DD-PBE0 on HSE06 geometries gives W substituting for Hf in m-HfO2 (charge -2, spin 1, about C1 symmetry, nucleus: O with 2 Hf at 2.00 to 2.09 Å and 1 W at 2.03 Å, 2.03 Å from the atom with the most spin) (remark: this charge is never the stable one) an isotropic ¹⁷O hyperfine coupling a of 2.94 MHz, an axial ¹⁷O hyperfine coupling b (A∥ = a + 2b) of 2.33 MHz, a quadrupole coupling eQVzz/h of ¹⁷O of -2.40 MHz and a net spin on the atom (in its Voronoi cell) of 0.081 electrons.